Simulation summary

r2SCAN gives the (10-12) facet of LaAu3Si2 in No. 191 a surface energy of 0.67 J/m2.

r2SCAN+rVV10 predicts that the (110) surface of Ag3CuCl4 in Pmn21 (remark: perhaps lowered by a distortion) has a surface energy of 0.21 J/m2.